First-principles data

Rh2Ni2W [C2/m] by r2SCAN → computed band gap 0.00 eV
Y3PTe2 [C2/m] by HSE06 → computed band gap 0.00 eV
CdSe [P42/mnm] by r²SCAN+rVV10 → computed band gap 1.18 eV; vs expt.: CdSe (phase not stated): band gap = 1.8 eV (bulk value)
AlNa2F5 [Cmcm] by HSE06 → computed band gap 8.75 eV
PbUO4 [Pbcm] by r2SCAN → computed band gap 1.69 eV
Li6MnFe2O6 [C2/m] by HSE06 → computed band gap 3.24 eV
ZnNi4 [I4/m] by r2SCAN → computed band gap 0.00 eV
TeSe2 [R-3m] by GW (G0W0 from HSE06) → computed band gap 0.51 eV